Simulation summary

compound & system & theory & remark & result \\
\hline
a-Al2O3 with OH (reconstructed) + 5.4 HCl nm⁻² & recoil ejection of AlCl3 from the surface, AlCl3 with 1 Al-O bond to the surface given 5.273 eV of translational energy straight out along the normal, its Al starting 1.57 Å under the highest atom, single run in a 1.11 nm² cell at 0 K & r2SCAN molecular dynamics & may be off, as the trajectory didn't conserve energy well; a learned potential made the glass & max. displacement in the slab as the AlCl$_{3}$ group gets clear 1.24 Å \\
initially clean Al(100) with 12.6 Cl atoms added per nm² & recoil ejection of AlCl from the surface, kick along the outward normal to the group fragment of 1 Al and 1 Cl as a whole with ligands that it shared with its neighbours, which has 4 Al-Al and 1 Cl-Al bonds to the surface and whose Al lies 3.74 Å below the highest atom, 1.27 nm² cell at 0 K, one trajectory after a recoil of 5.922 eV & r2SCAN molecular dynamics & - & largest displacement in the slab (as the fragment of 1 Al and 1 Cl comes clear) 1.97 Å \\